Calculated properties

When Co2PtSi2 (P4/mbm) is calculated with PBEsol+SOC, the calculated bandgap energy is 0.0 eV.
When the (110) surface of AgCu3 (P4/mmm) (9.5 Å film) is calculated with r²SCAN, the calculated bandgap energy is 0.0 eV.
When Na3Ba2CaSb2Bi (Amm2) is calculated with r²SCAN, the calculated bandgap energy is 1.2 eV.
We ran HSE06 on Eu4NiPtCu2Al8 (Cm) and found that its calculated bandgap energy is 0.0 eV.